Calculated properties

orthorhombic Rb4Al3In3 intermetallic [Imm2, orthorhombic]; r2SCAN meta-GGA (remark: doubtful: the gap is so narrow that the bands may be crossed or inverted); calculated E_gap: 0.1 eV
YNi4ZnSn2 [R-3m], (11-20) surface, 8.4 Å film; HSE06 hybrid DFT; calculated E_gap: 0.0 eV
Zn5CdB2P2O14 [P1]; r2SCAN meta-GGA; mean nearest-neighbour (NN) distance of cadmium for a coordination number of 4: 2.264 Å
InGaAl3P5 [Imm2]; SCAN+rVV10 (remark: doubtful: it includes the strain energy of another functional's geometry); enthalpy of formation: -0.6 eV per atom
Pd2Ag5 [P-1]; r2SCAN meta-GGA; average DOS within approximately ±0.4 eV of the Fermi level: 0.265 states/eV per atom
monoclinic CsKAcBiTe4 [P2/m, monoclinic]; BEEF-vdW; vt (polycrystal): 1.545 km/s; Debye temperature (elastic): 145.1 K
monoclinic La3Rh2In3 intermetallic [C2/m, monoclinic]; r2SCAN meta-GGA; lattice parameter a: 16.87 Å; b lattice parameter: 4.849 Å; cell length c: 5.181 Å; calculated density: 7.680 g/cm^3; avg. NN distance rNN: 2.844 Å; β angle of the conventional unit cell: 99.32 °
Sr2Pd4InAs3 [C222], Pt substituting for Pd (site 1 of 3), 1 in 12; r2SCAN+rVV10; average DOS within approximately ±0.4 eV of the Fermi level: 0.509 states/eV per atom